L12 NbZn3 (Pm-3m), (111) surface / RPBE / N₂ adsorption energy (RPBE): -0.76 eV